Calculated properties

monoclinic Ni₇PdAl₄ (Pm) by HSE06 -> average volume per atom 11.6 Å³ per atom
CdZn6Se7 (R3m), +1.5% biaxial strain in the (0001) plane, other dimensions held by GGA-PBEsol -> hole conductivity effective mass (directional harmonic mean) 0.317 m_0, strain energy 4.581 meV atom⁻¹, ⟨σ∥⟩ (tension positive) 2.048 GPa
tetragonal RaCrS₂ (P4/nmm), (001) in-plane biaxial strain of +4.5% by GGA-PBEsol -> strain perpendicular to the (001) plane -1.507 %
Ce3Te4 (I-43d) by GGA-PBEsol -> formation enthalpy -1.36 eV atom⁻¹ [experiment: formation enthalpy -1140 kJ/mol (calorimetry)]
tetragonal LaPdMnGe₂ (I4̄m2), parallel (FM) spin order by AM05 -> magnetization M 0.73 Bohr magnetons per atom
tetragonal ordered Hf₀.₇₅Zr₀.₂₅Fe (P4/mmm), sheared by +1.12% between the [110] and [001] axes by PET-OMat-S (machine-learned potential) -> strain energy 0.383 meV atom⁻¹, τ_shear 0.698 GPa
monoclinic Ge₅Se₇ (C2/m), +2% [100] uniaxial strain by r²SCAN -> maximum distance from Ge to its first-shell neighbors 3.324 Å, average lateral strain -0.537 %
monoclinic Y₂InGaAl₃As₇ (Cm) by r²SCAN -> average volume per atom 26.4 Å³ per atom